{"compound": "Ni at the Σ7 (0001) twist grain boundary in hcp Ru", "system": "substituting for Ru 1.1 Å from the boundary plane, one solute atom per 1.33 nm²", "method": "DFT-r2SCAN", "remark": "this method missed its lab check", "solute segregation energy, referenced to a substitutional site in bulk Ru (negative values favour segregation) [eV]": -0.25}